F7HfLa in P2_1, No. 4 by r2SCAN shifted to the HSE06 gap => n(589 nm) at 14° from the a axis 1.46, nb(589 nm) 1.46, n (λ = 589 nm, E at 27° to c) 1.47